According to PET-OMat-S (machine-learned potential), WGe₅C₆ (space group C222, No. 21) (remark: without LO-TO splitting) has an ω_max(Γ) of 730 cm⁻¹.
At the DFT-PBEsol level, LaGaAl (space group C2/m, No. 12) (remark: without LO-TO splitting) shows an ω_max(Γ) of 292 cm⁻¹.